Simulation summary

| compound | space group | method | electron effective mass m* [m0] |
|---|---|---|---|
| CsAgNpSe3 | Cmcm | r2SCAN+rVV10 | 4.40 |
| Na6GaP3 | P-1 | r2SCAN meta-GGA | 0.25 |
| Fr3NaCl4 | Amm2 | r2SCAN+rVV10 | 0.41 |
| α-copper(II) phosphinate | - | r2SCAN+rVV10 | 9.10 |